First-principles data

We ran optB88-vdW//r2SCAN+rVV10 on the reaction [C2H3O2]* + Ru(tmm)(CO)3 → [C2H3O2]Ru(tmm)(CO)2* + CO (Ru(tmm)(CO)3 = tricarbonyl(trimethylenemethane)ruthenium) at a full inhibitor layer of acetic acid (bound by AcOH + OH* → C2H3O2* + H2O; 3.9 per nm²), less one molecule per cell, on amorphous Ta2O5 with 4.7 OH per nm² (1.27 nm² cell) (remark: not checked against measurements; from a constrained structure, not a true saddle; one patch of a glass that a learned potential made; the slab has a lower form) and found that its transition-state energy relative to the separated reactants is 0.45 eV and its reaction barrier from the adsorbed state is 1.83 eV.
When the reaction Hf(NO3)4 → HfN4O12* (with its ring open) at a full inhibitor layer of acetic acid (bound by AcOH → C2H3O2* + ½ H2; 7.4 per nm²), less one molecule per cell, on pristine W(110) (1.48 nm² supercell) is calculated with r2SCAN+rVV10 (remark: not checked against measurements; a higher saddle may lie on the way; an unconfirmed saddle; the inhibitors move aside, over an unknown barrier), the transition-state energy relative to the separated reactants is -1.45 eV.
We ran HSE06-D3(BJ)//r2SCAN+rVV10 on the reaction Mo(CO)6 → Mo(CO)5* + CO at a full inhibitor layer of HCOOH (bound by HCOOH + OH* → CHO2* + H2O; 4.5 per nm²), less one molecule per cell, on amorphous Al$_{2}$O$_{3}$ surface bearing 7.2 OH groups per nm² (1.11 nm² supercell) (remark: not checked against measurements; one patch of a glass that a learned potential made; the slab has a lower form) and found that its transition-state energy relative to the separated reactants is 0.70 eV, its reaction barrier from the adsorbed state is 1.44 eV, its reaction energy to the adsorbed products, relative to the separated reactants is 0.57 eV and its E(separated products) − E(separated reactants) is 0.77 eV.
We ran rev-vdW-DF2//r2SCAN+rVV10 on the reaction MoO2(acac)2 → C10H13MoO6* + H* (by C-H scission; MoO2(acac)2 = bis(acetylacetonato)dioxomolybdenum) at a full inhibitor layer of bis(dimethylamino)dimethylsilane (bound by SiMe2(NMe2)2 → SiC6H17N2* + ½ H2; 2.0 per nm²) on bare Mo(110) (1.54 nm² cell) (remark: not checked against measurements; the inhibitors move aside, over an unknown barrier) and found that its transition-state energy relative to the separated reactants is -0.02 eV and its ΔE$_{TS}$ = E$_{TS}$(with inhibitor) − E$_{TS}$(without inhibitor), best site on each surface is 5.81 eV.